Q: What does hybrid DFT (HSE06) give for the neutral point defect V(Zn) in orthorhombic La₃Zn₂Sn₂ (space group Immm) (35-atom simulation cell)?
A: The density of electronic states g(E) within roughly 0.4 eV on either side of the Fermi level is 0.666 states/eV per atom.

Task: estimate the hybrid DFT (HSE06) result for the neutral point defect V(Sr) in tetragonal SrPtZn (space group P4/nmm) (24-atom simulation cell).
Answer: density of electronic states g(E) within roughly 0.4 eV on either side of the Fermi level 0.291 states/eV per atom

Task: estimate the GFN1-xTB (tight binding) result for the point defect Ca(Nb) in 2H-NbSe₂ (space group P6₃/mmc) (on 1 of 8 sublattice sites) (remark: doubtful: the cells may differ in a second way, such as a distortion that only some of them made, so their differences needn't come from the stated change).
Answer: density of electronic states g(E) within roughly 0.4 eV on either side of the Fermi level 1.019 states/eV per atom

Task: estimate the DFT-PBEsol result for the neutral point defect Heᵢ in tetragonal La₈SiBi₅ (space group I-4) (28-atom simulation cell).
Answer: density of electronic states g(E) within roughly 0.4 eV on either side of the Fermi level 0.841 states/eV per atom

Q: What does DFT-PBEsol give for MgV5Ru6 (space group Immm)?
A: The density of electronic states g(E) within roughly 0.4 eV on either side of the Fermi level is 1.108 states/eV per atom, the polycrystalline shear modulus in the Voigt-Reuss-Hill approximation is 108.2 GPa, the Young's modulus (Voigt–Reuss–Hill average) is 284.0 GPa, the ν_VRH is 0.312, the polycrystalline longitudinal elastic wave velocity vl is 6.548 km/s and the polycrystalline transverse sound velocity is 3.419 km/s.

Q: What does r2SCAN+D3(BJ) give for the neutral point defect V(Li) (next to 4 Li and 4 Sb) in cubic Li₂PdSb (space group F-43m) (32-atom simulation cell)?
A: The density of electronic states g(E) within roughly 0.4 eV on either side of the Fermi level is 0.314 states/eV per atom.

Task: estimate the DFT (r2SCAN) result for tetragonal TiNbCo₄Ag₂ (space group P-4m2) (remark: doubtful).
Answer: density of electronic states g(E) within roughly 0.4 eV on either side of the Fermi level 0.662 states/eV per atom, spin polarization near the Fermi level -21.14 % and largest on-site spin moment 1.301 μB

Q: What does DFT-PBEsol give for the point defect Pb(V) in body-centered cubic V (on 1 of 54 sublattice sites)?
A: The density of electronic states g(E) within roughly 0.4 eV on either side of the Fermi level is 1.469 states/eV per atom.

Q: What does DFT (LDA) give for As substituting for Ge (site 2 of 7) in SnGe11 (space group R3) (1 in 44)?
A: The density of electronic states g(E) within roughly 0.4 eV on either side of the Fermi level is 0.147 states/eV per atom.

Task: estimate the r2SCAN+rVV10 result for tetragonal CaAu₆Ge₂ (space group P4/mmm).
Answer: density of electronic states g(E) within roughly 0.4 eV on either side of the Fermi level 0.292 states/eV per atom

Task: estimate the r2SCAN+SOC result for Al4Hf2ZrC6 (space group R3m).
Answer: density of electronic states g(E) within roughly 0.4 eV on either side of the Fermi level 0.118 states/eV per atom

Q: What does PBEsol+SOC give for the point defect Au(Fe) in L12 Ni₃Fe (on 1 of 8 sublattice sites)?
A: The density of electronic states g(E) within roughly 0.4 eV on either side of the Fermi level is 0.903 states/eV per atom, the net spin magnetisation per cell is 34.23 μB, the largest on-site spin moment is 2.886 μB and the highest atom-resolved orbital moment mL in absolute value is 0.056 μB.